Formula; Space group; Case; Method; Remark; Energy of formation [eV/atom]
Mg3Zn3Se5Te; P3m1, trigonal; -; DFT-LDA; -; -0.84
TiPt2Al; Fm-3m; -; r²SCAN+SOC; -; -0.97
In3GaSb4Se4Te8; Pm; -; DFT-LDA; doubtful: it includes the strain energy of another functional's geometry; -0.20
Y3RuZn3Ge2; P-62m; -; optB88-vdW; -; -0.61
Sn2SiPTe2; P-4m2, tetragonal; -; rVV10; -; 0.17
La2NiCdO6; R3, rhombohedral; R3 order with 43% unlike pairs; DFT (PBEsol); -; -2.13
ZrMoGaC; P3m1; -; HSE06 hybrid DFT; -; -0.52
Mg3Y4Fe2; P2/m, monoclinic; -; HSE06 hybrid DFT; doubtful: it relaxed to a cell whose proportions differ from the given one's by over 8%; -0.03